DFT results

At the r2SCAN meta-GGA level, Ba4SeTe3 in Cmmm (remark: doubtful) shows an electron band mass of 0.39 m0.

According to EV93, Ba6MgZnO8 in R32 has an electron band mass of 0.69 m0.

At the DFT (PBEsol) level, AgInSe2O8 in C2/m shows an electron band mass of 0.40 m0.

At the DFT (PBEsol) level, Zn7Se2Te5 in R3m shows an electron band mass of 0.09 m0.

According to r2SCAN meta-GGA, ZrSiC2 in P3m1, #156 (remark: doubtful) has an electron band mass of 0.26 m0.

According to GFN1-xTB (tight binding), Mo2WS5Te in P3m1, #156 (remark: doubtful: it relaxed to a cell whose proportions differ from the given one's by over 8%) has an electron band mass of 0.98 m0.

According to DFT (PBEsol), Sc2S2Se in Immm, #71 has an electron band mass of 0.42 m0.

According to mBEEF, HfLi2Cl6 in R-3, #148 (remark: doubtful) has an electron band mass of 3.27 m0.